NbAl3 (niobium trialuminide) (space group I4/mmm, #139), bound B–vacancy pair, with the vacancy on the Al site,, most favorable of the nonequivalent Al sites, B surrounded by 4 Nb and 8 Al atoms by DFT (r2SCAN) -> shortest B-Nb distance 2.59 Å, shortest B-Al distance 2.86 Å, distance of B from the nearest ideal Al site (a vacated one) 0.00 Å